Calculations on ordered La3Tl2Al0.5Ga0.5 [C2/m, monoclinic] with LDA (remark: doubtful: it includes the strain energy of another functional's geometry) yield a ΔEf of -0.45 eV per atom.

With rVV10, we obtain for ordered Sb2S0.5Se0.5Te2 [Cm, monoclinic] an isotropic shear modulus μ (Hill approximation) of 14.75 GPa, an aggregate Young's modulus Y (VRH) of 38.89 GPa and a Poisson's ratio (Voigt–Reuss–Hill average) of 0.318.